With LAK + Boltzmann transport with a constant mean free path, we obtain for tetragonal LaCu₄P₃ in P4/nmm (r2SCAN-relaxed structure) (remark: the same calculation in r2SCAN missed its lab check) a 1/(e·abs(mean RH)) at 295 K of 0.542 ×10²² cm⁻³ and a Hall mobility per nanometre of carrier mean free path (T = 295 K) of 3.38 cm²/(V s).

With B2GP-PLYP-D3(BJ)//ωB97X-D3(BJ), we obtain for the reaction CClBrI(g) + e⁻ → CClBr⁻(g) + I(g) (remark: not checked against measurements) a thermochemical threshold at 0 K of -0.04 eV.

With HSE06, we obtain for the complex formed by phosphorus on the silicon site and the hydrogen interstitial in β-silicon nitride (most favourable atomic arrangement for each defect charge) (remark: not checked against measurements) a formation energy change ΔE_form of the defect in charge state 0 for a -1.5% hydrostatic change in cell volume of 52 meV, a formation energy change ΔE_form of the defect in charge state 0 for a +1.5% hydrostatic change in cell volume of -62 meV, an E_form(ε_biax = -2%) − E_form(ε_biax = 0), (001) plane, q = 0 of 337 meV, an E_form(ε_biax = +2%) − E_form(ε_biax = 0), (001) plane, q = 0 of -418 meV, a formation enthalpy change of the defect in charge state 0 with uniaxial loading along [100] to -1% strain, preferred orientation of 26 meV and a formation enthalpy change of the defect in charge state 0 with uniaxial loading along [100] to +1% strain, preferred orientation of -64 meV.

Calculations on the gas-phase reaction WF5(NMe2) → WF5 + NMe2 with ωB97M-V//PBE0-D3(BJ) (remark: not checked against measurements; unsure, as CCSD(T) disagrees) yield a DH_298 (bond dissociation enthalpy) of 285.5 kJ/mol, a ΔGr at 298 K and 1 bar of 225 kJ/mol, a ΔGr at 500 K and 1 bar of 183 kJ/mol and a ΔGr at 700 K and 1 bar of 143 kJ/mol.

Calculations on RhCl(CO) + CH₃CH₂I → Rh(C₂H₅)ClI(CO) (gas phase, oxidative addition) with ωB97M-V//ωB97X-D3(BJ) (remark: this method missed its lab check on transition metals' reaction enthalpies) yield a heat of reaction ΔH at 298 K of -148.1 kJ/mol, a ΔG of reaction at 100 °C and 1 bar of -83.8 kJ/mol, a ΔG of reaction at 200 °C and 1 bar of -66.5 kJ/mol, a ΔG of reaction at 300 °C and 1 bar of -49.4 kJ/mol and a ΔG of reaction at 400 °C and 1 bar of -32.4 kJ/mol.

Calculations on F on O's site in amorphous Ga2O3 (at an O site originally bonded to Ga at 1.79 Å, Ga at 1.86 Å, Ga at 1.98 Å, Fermi level at the conduction band minimum, against ½F2 and ½O2) with DD-PBE0 (remark: a learned potential made the glass; not checked against measurements; one site in one model) yield a ΔEf (charge +1) of 0.86 eV.

Calculations on a Si dangling bond (backed by two N and one O) near the interface of Si2N2O on Si(001) (3.4 Å into the amorphous Si2N2O from interface 2, total charge 0, reaction: Si-H + H2O → Si-OH + H2) with HISS + transition-state theory with a kT/h prefactor (remark: one path at one site in one model; not checked against measurements) yield a decadic logarithm of the forward rate constant in 1/s, corrected for zero-point energy, at 125 °C of -11.1, a decadic logarithm of the forward rate constant in 1/s, corrected for zero-point energy, at 400 °C of -1.1, a log10 of the ZPE-corrected reverse rate constant in s⁻¹ at 125 °C of -19.9 and a log10 of the ZPE-corrected reverse rate constant in s⁻¹ at 400 °C of -6.2.

With ωB97X-D3(BJ), we obtain for the transition state of the gas-phase reaction Ti(N(CH3)2)4 + cyclo[NHSiH2NHSiH2] → Ti(cyclo[NSiH2NHSiH2])(N(CH3)2)3 + HN(CH3)2 (singlet path; second reactant: a molecular model of a silazane ring of two Si; surface modeled: silicon nitride) an imaginary frequency ν‡ (absolute value) of 1155 cm^-1, a Ti···H separation in the additional bonding contact between the reactants of 2.10 angstrom, a Mayer bond order for the additional inter-reactant Ti-H bond of 0.13 and a net charge of the first reactant fragment from Hirshfeld population analysis of 0.14 e.